Simulation summary

| Formula | Case | Method | Remark | Result |
|---|---|---|---|---|
| Si-I | pair made of boron on a lattice site and germanium on a lattice site, charge -1, C3v symmetry, local vibrational mode: the highest of 2, 2-fold degenerate | RPBE at r²SCAN's lattice | - | harmonic wavenumber (64-site cell, one k-point) 636 cm-1 |
| low-cristobalite SiO2(101) (single-silanol coverage: 4.9 nm⁻²) | gain peak (mostly the O-H stretch of hydrogen-bonded OH bonded to Si; the higher in wavenumber of 2 such) in the infrared difference spectrum (after less before, reacting groups only, field normal to the surface, 20 cm-1 line width) of the step Hf-O-H* + SiCl4 → Hf-O-SiCl3* + HCl (earlier: HfCl4 binds at O-H and loses Cl as HCl, then H2O replaces the grafted group's Cl with OH, releasing HCl (three times)), 1.6 nm² cell | r²SCAN+rVV10 | such values missed their lab check in r2SCAN+rVV10; the product may have lower forms | harmonic wavenumber 3481 cm-1 |